Simulation summary

## hcp Ag (11-20) (space group P63/mmc), thickness t = 7.2 Å
DFT (PBEsol) results
DOS near E_F (about ±0.2 eV): 0.286 states/eV per atom

## ordered In0.5Ga0.5Sb (space group P3m1)
DFT (PBE) results
calculated band gap E_g: 0.00 eV
observed: In0.5Ga0.5Sb (alloy, F-43m): band gap 0.34 eV

## InCl (001) (space group Cmcm), thickness t = 15.8 Å
HSE06@PBE results
calculated band gap E_g: 2.15 eV

## δ-GaSe (space group P63mc), 2D form, thickness 1 layer
r2SCAN+D3(BJ) results
hole effective mass (harmonic mean over directions): 3.044 m0

## CoIr2 (0001) (space group P-3m1), thickness t = 12.7 Å
DFT (PBEsol) results
remark: doubtful
magnetization M: 0.61 μB per atom

## half-Heusler TiPdSn
r2SCANh results
calculated band gap E_g: 0.97 eV

## CdZnTe2 (space group P3m1), (11-20) surface, 8.8 Å film
DFT (PBE) results
remark: doubtful: it includes the strain energy of another functional's geometry
specific surface energy: 0.22 J m⁻²

## CuInSe2 (space group R3m), (11-20) surface, 8.2 Å film
DFT (PBE) results
specific surface energy: 0.27 J m⁻²

## Mo3S4Se2 (space group Cm)
HSE06@PBE results
calculated smallest valence-to-conduction band gap at the same k-point: 1.665 eV

## zinc-blende Si0.5Ge0.5 (110), 7.8 Å film with H-terminated surfaces
DFT (PBE) results
EA: 3.33 eV

## PbGeSe2 (space group Pmn21)
r2SCAN+rVV10 results
volume per atom: 26.4 Å³ per atom

## SnGeS2 (space group Pmc21), sheet, 1 layer
rev-vdW-DF2 results
remark: doubtful
EA: 3.27 eV